crystal  space group  theory  remark  magnetic moment [μB/atom]
KScSnO4  Pm  r²SCAN  -  0.00
AlB3O6  C2221  GGA-PBE  -  0.00
CrReF6  I4/mmm  r²SCAN+U  -  0.00
Li3NiFe2O6  P-1  r²SCAN+U  -  0.00
Cs4Pu3O12  C2/m  r²SCAN  -  0.00
EuWO2N  P4/mmm  r²SCAN  -  1.37
RbNi3BiS2  R-3m  r²SCAN+rVV10  the magnetic order is undecided  0.17
EuNiSi  I41md  r²SCAN  -  0.00
CaMg2F6  I4/mmm  r²SCAN  -  0.00
Na8Ag2Hg2S7  Fmm2  r²SCAN  -  0.00
BaCu2ThSe4  C2/m  r²SCAN+rVV10  -  0.00
NaCl  I4/mmm  r²SCAN  -  0.00